monoclinic hafnium niobium carbide Hf$_{5}$NbC$_{6}$(131) surface in C2/m, slab: large by r²SCAN → hydrogen adsorption energy calculated with the r²SCAN functional -0.35 eV
tetragonal hafnium zinc germanide HfZnGe in I4/mmm, slab: large by r²SCAN (remark: −0.08 eV on another face) → hydrogen adsorption energy calculated with the r²SCAN functional -0.60 eV